| compound | space group | system | functional | total magnetic moment per atom [μ_B/atom] |
|---|---|---|---|---|
| Ni-diopside (CaNiSi2O6) | - | - | HSEsol | 0.20 |
| H2MnO2 | - | sheet, +2% biaxial strain in its plane | r2SCAN | 1.00 |
| orthorhombic CoAs | Pnma | ε_biax = +3% in the (001) plane | PBE | 0.03 |
| tetragonal CrTaN2 | P4/mmm | ferromagnetic order | WC | 0.59 |